First-principles data

Within r2SCAN meta-GGA, one helium atom introduced into the amorphous Ta<sub>4</sub>N<sub>5</sub> structure (in one cell, at the most stable site, with nearby atoms N 2.39, N 2.48, N 2.50, N 2.51, N 2.52, Ta 2.57, Ta 2.93, Ta 2.96, Ta 3.08, Ta 3.24 Å away) (remark: a learned potential made the glass) is found to have a lowest of the three local vibrational mode (LVM) frequencies of He in the frozen host of 280 cm⁻¹, a rigid-host ν<sub>vib</sub>(He) for the middle of the three modes of 342 cm⁻¹ and a He vibrational frequency (frozen host, highest of three modes) of 483 cm⁻¹.